First-principles data

amorphous SiO2 surface with an OH density of 4.1 nm⁻², reaction Ru(C6H6)(chd) → Ru(C6H6)* + chd (with further changes of bonds; Ru(C6H6)(chd) = (benzene)(1,3-cyclohexadiene)ruthenium), slab cell with a surface area of 1.45 nm²
functional: optB88-vdW//r²SCAN+rVV10
remark: r2SCAN+rVV10 missed its lab check on barriers; a lower path may exist; one patch of a glass that a learned potential made; other bonds change too; the products lie above the transition state; the slab has a lower form
ΔE‡ (from the adsorbed state): 1.62 eV
E_TS relative to the separated reactants: 0.33 eV

Si(100)-(2×1) slab fully H-capped at the dimers, one H per dimer atom, etch step (*Si)2(*SiH)SiF + HF(g) + HF(g) → (*Si)(*SiH)SiF2 + *SiH + HF(g) (HF breaking the Si-Si back bond, with a second HF as the proton's relay), A = 1.18 nm² per surface cell
functional: r²SCAN+rVV10
remark: this method missed its lab check on barriers
ΔE‡ relative to the adsorbed state: 1.32 eV
transition state energy with respect to the separated reactants: 0.53 eV
reverse reaction barrier with an intermediate as the initial state: 1.73 eV

Ru(0001) with 1.0 F/nm² on the terrace, etch step *RuO2F + *F → RuO2F2(g) (the Ru is an adatom, and takes F from the terrace), A = 1.01 nm² per surface cell
functional: RPBE//r²SCAN+rVV10
remark: not checked against measurements; a higher saddle may lie on the way
E_a: 0.23 eV
largest cumulative energy rise from any state to a later one on the reaction and desorption pathway: 3.24 eV

amorphous Si2N2O with 1.7 NH2, 3.4 OH and 3.4 NH per nm², reaction O-H* + MoCl5 → O-MoCl4* + HCl, 1.18 nm² cell
functional: r²SCAN+rVV10
remark: this method missed its lab check on barriers; includes a surface proton's move; its edge-sharing tetrahedra may be unusually reactive; one patch of a glass that a learned potential made; the products lie above the transition state; the saddle may be that of another motion; the slab has a lower form
ΔE‡ (from the adsorbed state): 0.60 eV

clean (111) facet of Cu, reaction PhCOOH → C7H5O2* + H* (by O-H scission; PhCOOH = benzoic acid), slab cell with a surface area of 0.88 nm²
functional: optB88-vdW//r²SCAN+rVV10
remark: r2SCAN+rVV10 missed its lab check on barriers
ΔE‡ (from the adsorbed state): 0.85 eV
E_TS relative to the separated reactants: 0.02 eV

otherwise clean GaN(10-10), reaction NH3(g) + CH3* → NH2* + CH4(g) (exchange with a surface group; the molecule's H atom bonds to the surface group's C atom, and the rest of the molecule stays on the surface) at a surface Al atom next to N, a neighbouring N bears H, 1.32 nm² cell
functional: r²SCAN+rVV10
remark: not checked against measurements
transition-state energy relative to the adsorbed state: 1.32 eV
E_TS relative to separated reactants: -0.41 eV
reverse barrier height with respect to the products in their adsorbed state: 0.77 eV

Si(001)-(2×1), otherwise clean, 1 subsurface Ge atom under the site, reaction SiH2Cl* → SiH2* + Cl* (decomposition of an adsorbed fragment; the group's Cl moves to a surface Si atom that is three or more bonds from its site, and its Si atom bonds to a surface Si atom that is two bonds from its site) at the two atoms of one dimer (Si-SiH2Cl and Si-Cl), lateral cell area of 2.36 nm²
functional: rev-vdW-DF2//r²SCAN+rVV10
remark: r2SCAN+rVV10 missed its lab check on barriers; a state with two lone dangling bonds may have a lower, spin-polarized form
E_a: 0.54 eV
E_a,rev: 0.96 eV

amorphous Al2O3 surface with an OH density of 7.2 nm⁻², reaction Mo(C6H6)2 → Mo(C6H6)* + C6H6 at a full inhibitor layer of bis(dimethylamino)dimethylsilane (bound by SiMe2(NMe2)2 + H* → SiC4H12N* + C2H7N; 1.8 per nm²), slab cell with a surface area of 1.11 nm²
functional: rev-vdW-DF2//r²SCAN+rVV10
remark: not checked against measurements; from a constrained structure, not a true saddle; one patch of a glass that a learned potential made; the slab has a lower form
ΔE‡ (from the adsorbed state): 1.72 eV

wz-CoO(0001) with 5.7 bridging OH nm⁻², as a model of the native oxide on cobalt, reaction aniline → NHPh* + H* (by N-H scission), slab cell with a surface area of 1.40 nm²
functional: rev-vdW-DF2//r²SCAN+rVV10
remark: r2SCAN+rVV10 missed its lab check on barriers; a lower path may exist; includes a rearrangement of the surface; this method nearly closes the oxide's gap
ΔE‡ (from the adsorbed state): 0.86 eV

amorphous WO3 with 4.1 OH per nm² (a model of tungsten's native oxide), carrying the product of O-H* + MoO2Cl2 → O-MoO2Cl* + HCl, reaction MoO2Cl* + H2 → (MoO2Cl·H2)* (with its H-H bond parted), slab cell with a surface area of 1.46 nm²
functional: HSE06-D3(BJ)//r²SCAN+rVV10
remark: not checked against measurements; a spin crossing wasn't calculated; one patch of a glass that a learned potential made; the path was followed in a higher electronic state; the precursor's own reaction is doubtful
ΔE‡ (from the adsorbed state): 1.74 eV
E_TS relative to the separated reactants: 1.69 eV

H-covered Si(001)-2×1, with one Sb atom in the nearest like top site that isn't bonded to the site, reaction H* + H* → H2(g) (recombinative desorption) at neighbouring atoms of two dimers in one row (Si-H and Si-H), no H on Sb, 2.36 nm² cell
functional: RPBE//r²SCAN+rVV10
remark: r2SCAN+rVV10 missed its lab check on barriers
E_a: 2.13 eV
reverse barrier height with respect to the products in their adsorbed state: 0.01 eV
max(E_j − E_i) over all states i and later states j of the reaction path, including the desorbed state: 2.13 eV

amorphous HfO2 surface with an OH density of 6.7 nm⁻², reaction O-H* + SiMe3Cl → O-SiMe3* + HCl (SiMe3Cl = chlorotrimethylsilane), slab cell with a surface area of 1.19 nm²
functional: rev-vdW-DF2//r²SCAN+rVV10
remark: r2SCAN+rVV10 missed its lab check on barriers; a lower path may exist; one patch of a glass that a learned potential made
ΔE‡ (from the adsorbed state): 0.93 eV
E_TS relative to the separated reactants: 0.22 eV

4H-polytype SiC(11-20) otherwise covered by H, reaction C2H2(g) → C2H2* (addition to dangling bonds; one C atom bonds to the bare site) at a bare Si atom, co-adsorbed H on an adjacent C, slab supercell with 1.07 nm² surface area per side
functional: ωB97M-V//r²SCAN+rVV10
remark: r2SCAN+rVV10 missed its lab check on barriers; the saddle covers only part of the step; the saddle may be that of another motion
energy barrier measured from the start of the path: 0.11 eV
E_TS relative to separated reactants: -0.09 eV

H-covered Ge(111), reaction GeH2(g) + H* → GeH3* (insertion in a surface bond) at a surface Ge atom, 1.25 nm² cell
functional: HSE06-D3(BJ)//r²SCAN+rVV10
remark: not checked against measurements; a barrierless path may exist
transition-state energy relative to the adsorbed state: 0.07 eV
E_TS relative to separated reactants: -0.84 eV
E_a,rev: 1.61 eV

clean Si(001)-2×1 with a single P atom at the nearest non-bonded equivalent surface site, reaction GeH4(g) → GeH3* + H* (dissociative adsorption) at the two atoms of one dimer (bare Si and bare Si), lateral cell area of 2.36 nm²
functional: HSE06-D3(BJ)//r²SCAN+rVV10
remark: r2SCAN+rVV10 missed its lab check on barriers
transition-state energy relative to the adsorbed state: 0.31 eV
E_TS relative to separated reactants: -0.18 eV
E_a,rev: 2.35 eV

clean (100)-oriented TiN surface, reaction Si2Cl6 → SiCl3* + SiCl3*, slab cell with a surface area of 1.16 nm²
functional: RPBE//r²SCAN+rVV10
remark: r2SCAN+rVV10 missed its lab check on barriers; the adsorbed molecule has a nearly broken bond
ΔE‡ (from the adsorbed state): 0.58 eV

clean (110) facet of Mo, reaction C5H7O2* + H2 → Hacac + H* at a full inhibitor layer of acetylacetone (enol) (bound by Hacac → C5H7O2* + ½ H2; 3.3 per nm²), slab cell with a surface area of 1.54 nm²
functional: rev-vdW-DF2//r²SCAN+rVV10
remark: r2SCAN+rVV10 missed its lab check on layers' densities and losses
ΔE‡ (from the adsorbed state): 0.78 eV
E_TS relative to the separated reactants: 0.72 eV
adsorbed-product state energy with respect to the isolated reactants: 0.43 eV
energy of the separated products relative to the separated reactants: 1.06 eV
desorption energy E_des of the gas-phase product: 0.63 eV

amorphous Ta2O5 surface with an OH density of 4.7 nm⁻², reaction O-H* + MoOCl4 → O-MoCl4(OH)*, slab cell with a surface area of 1.27 nm²
functional: HSE06-D3(BJ)//r²SCAN+rVV10
remark: r2SCAN+rVV10 missed its lab check on barriers; includes a surface proton's move; one patch of a glass that a learned potential made; the slab has a lower form
ΔE‡ (from the adsorbed state): 0.79 eV

hydroxylated monoclinic ZrO2(-111), with 4.5 bridging OH per nm², reaction O-H* + Hf(MeCp)2Me2 → O-Hf(MeCp)Me2* + MeCpH (Hf(MeCp)2Me2 = dimethylbis(methylcyclopentadienyl)hafnium), 1.33 nm² cell
functional: ωB97M-V//r²SCAN+rVV10
remark: r2SCAN+rVV10 missed its lab check on barriers; a lower path may exist
ΔE‡ (from the adsorbed state): 1.37 eV
E_TS relative to the separated reactants: 0.13 eV

(111)-oriented silver with a clean surface, etch step HF(g) → F (on 1 Ag) + H (on 3 Ag) (HF breaking its H-F bond), A = 1.15 nm² per surface cell
functional: RPBE//r²SCAN+rVV10
remark: not checked against measurements
ΔE‡ relative to the adsorbed state: 1.46 eV
transition state energy with respect to the separated reactants: 1.48 eV
reverse reaction barrier: 0.40 eV

amorphous TiO2 surface with an OH density of 4.1 nm⁻², reaction Mo(NtBu)2(NMe2)2 → Mo(NtBu)2(NMe2)* + NMe2* (Mo(NtBu)2(NMe2)2 = bis(tert-butylimido)bis(dimethylamido)molybdenum), slab cell with a surface area of 1.46 nm²
functional: r²SCAN+rVV10
remark: this method missed its lab check on barriers; a higher saddle may lie on the way; a lower path may exist; one patch of a glass that a learned potential made; the saddle covers only part of the step; the saddle may be that of another motion
ΔE‡ (from the adsorbed state): 0.39 eV
E_TS relative to the separated reactants: -1.48 eV

β-Si3N4(0001) slab capped with 6.0 OH/nm² and 6.0 NH/nm², etch step (*N)2(*NH)Si(OH) + H2O(g) → (*N)(*NH)Si(OH)2 + *NH (H2O breaking the Si-N back bond (to *N)), 1.50 nm² slab model
functional: HSE06-D3(BJ)//r²SCAN+rVV10 with a CCSD(T) cluster correction
remark: r2SCAN+rVV10 missed its lab check on barriers; the surface is metastable, as it has a lower form
intrinsic activation barrier (referenced to the adsorbed reactants): 2.10 eV
TS energy relative to isolated reactants: 1.55 eV
E_a,rev: 0.92 eV

hydroxylated β-Ga2O3(010) surface (5.8 terminal OH nm⁻², 5.8 bridging OH nm⁻²), reaction O-H* + SnCl4 → O-SnCl3* + HCl (first ligand exchange), lateral cell area of 1.37 nm²
functional: ωB97M-V//r²SCAN+rVV10
remark: r2SCAN+rVV10 missed its lab check on barriers; the saddle covers only part of the step
transition-state energy relative to the adsorbed state: 1.38 eV
E_TS relative to separated reactants: -0.43 eV
reverse barrier height with respect to the products in their adsorbed state: 0.14 eV
max(E_j − E_i) over all states i and later states j of the reaction path, including the desorbed state: 1.38 eV

Cu2O(100) surface bearing 5.6 bridging OH groups per nm², representing the native oxide of copper, reaction C3H9Si* + H2O → C3H10OSi + H* at a full inhibitor layer of (dimethylamino)trimethylsilane (bound by SiMe3(NMe2) + H* → SiC3H9* + C2H7N; 2.8 per nm²), slab cell with a surface area of 1.43 nm²
functional: optB88-vdW//r²SCAN+rVV10
remark: r2SCAN+rVV10 missed its lab check on layers' densities and losses
ΔE‡ (from the adsorbed state): 1.27 eV
E_TS relative to the separated reactants: 1.11 eV
adsorbed-product state energy with respect to the isolated reactants: -0.33 eV
energy of the separated products relative to the separated reactants: 0.61 eV
desorption energy E_des of the gas-phase product: 0.94 eV

fluorinated (111)-oriented bixbyite In2O3 surface with 3.4 × 10¹⁴ bridging F atoms/cm², etch step HF(g) → F (on 1 In) + H (on 1 O) (HF splitting its H-F bond, starting over In and O), 1.78 nm² slab model
functional: r²SCAN+rVV10
remark: not checked against measurements; no saddle was found; the barrier from the intact adsorbed state is unknown
activation energy E_a referenced to the path's starting point: 0.00 eV

unpassivated Co(0001) surface, reaction MoOCl4 → MoOCl3* + Cl* (dissociative adsorption), lateral cell area of 0.84 nm²
functional: r²SCAN+rVV10
remark: this method missed its lab check on barriers; a lower path may exist
transition-state energy relative to the adsorbed state: 0.12 eV
E_TS relative to separated reactants: -4.21 eV
E_a,rev: 0.29 eV
overall reaction barrier, maximum energy rise from any state to a subsequent state: 0.12 eV

fluorinated wz-ZnO(10-10), 11.9 F nm⁻², ligand transfer F* + SOCl2 → Cl* + SOFCl, which hands Cl to a top Zn atom (originally bonded to 4 F and 1 O), A = 1.34 nm² per surface cell
functional: r²SCAN+rVV10
remark: this method missed its lab check on barriers; the surface is metastable, as it has a lower form
ΔE‡ relative to the adsorbed state: 0.61 eV
transition state energy with respect to the separated reactants: 0.00 eV
energy barrier of the back reaction from the adsorbed products: 0.47 eV

Re(0001) with 3.8 F/nm² on the terrace, etch step *ReF5 + *F → ReF6(g) (the Re is an adatom, and takes F from the terrace), A = 1.05 nm² per surface cell
functional: rev-vdW-DF2//r²SCAN+rVV10
remark: not checked against measurements; a higher saddle may lie on the way
E_a: 1.05 eV

clean (110) facet of W, reaction EtSH → C2H5S* + H* (by C-H scission; EtSH = ethanethiol), slab cell with a surface area of 1.13 nm²
functional: RPBE//r²SCAN+rVV10
remark: r2SCAN+rVV10 missed its lab check on barriers
ΔE‡ (from the adsorbed state): 0.93 eV
E_TS relative to the separated reactants: 0.04 eV

amorphous MoO3 with 4.1 OH per nm² (a model of molybdenum's native oxide), reaction O-H* + MoO2(acac)2 → O-MoO2(acac)* + Hacac (MoO2(acac)2 = bis(acetylacetonato)dioxomolybdenum), 1.46 nm² cell
functional: HSE06-D3(BJ)//r²SCAN+rVV10
remark: r2SCAN+rVV10 missed its lab check on barriers; from a constrained structure, not a true saddle; one patch of a glass that a learned potential made
ΔE‡ (from the adsorbed state): 1.50 eV
E_TS relative to the separated reactants: -0.18 eV

bare NiSi(010), in the setting Pnma, whose b is the shortest axis, reaction Ru(tmm)(CO)3 → Ru(tmm)(CO)2* + CO* (with further changes of bonds; Ru(tmm)(CO)3 = tricarbonyl(trimethylenemethane)ruthenium), 1.13 nm² cell
functional: optB88-vdW//r²SCAN+rVV10
remark: r2SCAN+rVV10 missed its lab check on barriers; a lower, reacted state exists; the adsorbed molecule has a nearly broken bond; the slab has a lower form
ΔE‡ (from the adsorbed state): 0.45 eV